DFT results

compound; symmetry; case; expt.; method; remark; result
W3Fe5; P4/mmm; 3 GPa; -; GGA-PBEsol; -; "near-Fermi-level density of states (DOS, window half-width ≈ 0.2 eV) 0.812 states/eV per atom; spin polarisation in the vicinity of the Fermi level 3.67 %; largest local magnetic moment (spin contribution) 1.988 μ_B"
MnFePtAl; F-43m; -; -; r²SCAN; doubtful: the run may have ended in a false, metastable or unconverged electronic or spin state; "near-Fermi-level density of states (DOS, window half-width ≈ 0.2 eV) 1.325 states/eV per atom; average vF 2.127 10⁵ m/s; spin polarisation in the vicinity of the Fermi level -70.62 %; largest local magnetic moment (spin contribution) 3.542 μ_B"
Al4N3P; P3m1; 3 GPa; -; r²SCAN; -; near-Fermi-level density of states (DOS, window half-width ≈ 0.2 eV) 0.035 states/eV per atom
TaSc2Ru3; P4/mmm; -; -; r²SCAN; -; near-Fermi-level density of states (DOS, window half-width ≈ 0.2 eV) 0.280 states/eV per atom
AgPdIn2Bi2; F222; -; -; rev-vdW-DF2; -; near-Fermi-level density of states (DOS, window half-width ≈ 0.2 eV) 0.430 states/eV per atom
SrMg3Cu2; P6/mmm; fixed SrMg3Ag2 cell; -; GGA-PBEsol; -; "near-Fermi-level density of states (DOS, window half-width ≈ 0.2 eV) 0.525 states/eV per atom; free-carrier plasma energy averaged over all directions 5.715 eV; ħω_p,ab 5.128 eV; ħω_p,c 6.737 eV; (ρλ)_avg over directions 12.20 10⁻¹⁶ Ω m²; basal-plane resistivity scaling figure of merit (ρ0λ) 14.32 10⁻¹⁶ Ω m²"
VCrPt4; Pmmm; [010] axis strained uniaxially by +1.5%; -; HSE; -; "near-Fermi-level density of states (DOS, window half-width ≈ 0.2 eV) 0.518 states/eV per atom; spin polarisation in the vicinity of the Fermi level 22.87 %"
YPd6Zn; P4/mmm; -; -; HSE12s; -; near-Fermi-level density of states (DOS, window half-width ≈ 0.2 eV) 0.574 states/eV per atom
TaZrMn4; F-43m; -; -; GGA-PBEsol; -; "near-Fermi-level density of states (DOS, window half-width ≈ 0.2 eV) 1.274 states/eV per atom; spin polarisation in the vicinity of the Fermi level 16.21 %; Voigt–Reuss–Hill shear modulus 61.40 GPa; Young's modulus E in the Hill approximation 168.9 GPa; elastic tensor component C11 309.2 GPa; elastic tensor component C12 185.1 GPa"
SrLaRu2Sn2; P4mm; -; -; mBEEF; -; near-Fermi-level density of states (DOS, window half-width ≈ 0.2 eV) 0.694 states/eV per atom
Ru2Al3; I4/mmm; [100] axis strained uniaxially by +1%; -; r2SCAN+rVV10+SOC; -; "near-Fermi-level density of states (DOS, window half-width ≈ 0.2 eV) 0.245 states/eV per atom; E(ε) − E(0) 1.158 meV/atom; axial stress under uniaxial loading (tensile positive) 2.759 GPa"
RuRhCdSn; F-43m; on the lattice of RuRhZnSn; -; r²SCAN; -; "near-Fermi-level density of states (DOS, window half-width ≈ 0.2 eV) 0.293 states/eV per atom; average vF 7.670 10⁵ m/s"
Co2PdPt5; I4/mmm; [001] axis strained uniaxially by +1.2%; -; AM05; -; "near-Fermi-level density of states (DOS, window half-width ≈ 0.2 eV) 1.478 states/eV per atom; spin polarisation in the vicinity of the Fermi level -49.36 %; largest local magnetic moment (spin contribution) 1.968 μ_B"
MgNi; P4/mmm; -; -; HISS; -; "near-Fermi-level density of states (DOS, window half-width ≈ 0.2 eV) 0.229 states/eV per atom; average vF 9.861 10⁵ m/s"
TiTa2WN4; P3m1; -; -; rev-vdW-DF2; -; near-Fermi-level density of states (DOS, window half-width ≈ 0.2 eV) 0.269 states/eV per atom
Pt3Rh; Pm-3m; -; -; GGA-PBEsol; -; "near-Fermi-level density of states (DOS, window half-width ≈ 0.2 eV) 1.794 states/eV per atom; average vF 3.204 10⁵ m/s"
Ta2VCN2; Pm; -; -; MS-PBEl; -; near-Fermi-level density of states (DOS, window half-width ≈ 0.2 eV) 0.273 states/eV per atom
SrCaAu2Zn; Imm2; +2% uniaxial strain along [001]; -; AM05; -; "near-Fermi-level density of states (DOS, window half-width ≈ 0.2 eV) 0.484 states/eV per atom; E(ε) − E(0) 2.127 meV/atom; axial stress under uniaxial loading (tensile positive) 1.110 GPa"
MgTaNi2; P4/mmm; -; -; GGA-PBEsol; -; "near-Fermi-level density of states (DOS, window half-width ≈ 0.2 eV) 0.575 states/eV per atom; average vF 3.856 10⁵ m/s; Voigt–Reuss–Hill shear modulus 53.67 GPa; Young's modulus E in the Hill approximation 139.3 GPa; elastic tensor component C11 180.2 GPa; elastic tensor component C12 110.9 GPa"
GaInNAs; Pmn21; -3% isotropic strain within the (001) plane; -; MS1; -; "near-Fermi-level density of states (DOS, window half-width ≈ 0.2 eV) 0.027 states/eV per atom; E(ε) − E(0) 15.13 meV/atom; half-trace of the in-plane stress tensor (compression negative) -4.004 GPa"
V6PdSb; Pm-3; -; -; rSCAN; -; "near-Fermi-level density of states (DOS, window half-width ≈ 0.2 eV) 1.090 states/eV per atom; spin polarisation in the vicinity of the Fermi level 2.10 %; largest local magnetic moment (spin contribution) 0.383 μ_B"
BaPt2Cu2; I4/mmm; -; -; optPBE-vdW; -; near-Fermi-level density of states (DOS, window half-width ≈ 0.2 eV) 0.405 states/eV per atom
TiMo2Nb3C3; R3; -; -; r2SCAN+SOC; -; near-Fermi-level density of states (DOS, window half-width ≈ 0.2 eV) 0.443 states/eV per atom
Hf2GaBi3; P-4m2; -1.5% biaxial strain in the (001) plane; -; r²SCAN; -; "near-Fermi-level density of states (DOS, window half-width ≈ 0.2 eV) 0.396 states/eV per atom; E(ε) − E(0) 6.380 meV/atom; half-trace of the in-plane stress tensor (compression negative) -2.826 GPa"
TiCoAgCu; P4mm; 6 GPa; -; LDA; -; "near-Fermi-level density of states (DOS, window half-width ≈ 0.2 eV) 0.870 states/eV per atom; average vF 2.319 10⁵ m/s"
Mg2CuAl; Amm2; -; -; GGA-PBEsol; -; "near-Fermi-level density of states (DOS, window half-width ≈ 0.2 eV) 0.325 states/eV per atom; average vF 8.840 10⁵ m/s; Voigt–Reuss–Hill shear modulus 34.65 GPa; Young's modulus E in the Hill approximation 87.56 GPa; free-carrier plasma energy averaged over all directions 6.804 eV; (ρλ)_avg over directions 10.84 10⁻¹⁶ Ω m²"
TiPd2; I4/mmm; -2% uniaxial strain along [001]; -; r²SCAN; -; "near-Fermi-level density of states (DOS, window half-width ≈ 0.2 eV) 0.646 states/eV per atom; average vF 3.286 10⁵ m/s; E(ε) − E(0) 2.703 meV/atom; axial stress under uniaxial loading (tensile positive) -3.009 GPa"
Mn3Si; Fm-3m; -3.6% uniaxial strain along [001], other dimensions held; unstrained Mn3Si (Heusler type, Fm-3m): ordered moment 0.2 μB (for Mn, Mn II site, approximate); AM05+SOC; -; "near-Fermi-level density of states (DOS, window half-width ≈ 0.2 eV) 1.141 states/eV per atom; largest local magnetic moment (spin contribution) 1.933 μ_B; magnitude of the largest atomic orbital magnetic moment 0.009 μ_B"
Hf2Zr2CN3; P3m1; -; -; GGA-PBEsol; -; "near-Fermi-level density of states (DOS, window half-width ≈ 0.2 eV) 0.256 states/eV per atom; Voigt–Reuss–Hill shear modulus 160.2 GPa; Young's modulus E in the Hill approximation 398.3 GPa; elastic tensor component C11 501.8 GPa; elastic tensor component C12 154.8 GPa; elastic tensor component C13 114.7 GPa"
AuCu5; P-62m; fixed AuZn5 cell; -; r2SCAN+SOC; -; near-Fermi-level density of states (DOS, window half-width ≈ 0.2 eV) 0.321 states/eV per atom
TiW2Mo2C5; P3m1; -; -; HISS; -; "near-Fermi-level density of states (DOS, window half-width ≈ 0.2 eV) 0.218 states/eV per atom; spin polarisation in the vicinity of the Fermi level 32.02 %; largest local magnetic moment (spin contribution) 0.345 μ_B"
Ta2IrCo5; Amm2; -; -; rMS-RPBEl; -; near-Fermi-level density of states (DOS, window half-width ≈ 0.2 eV) 0.753 states/eV per atom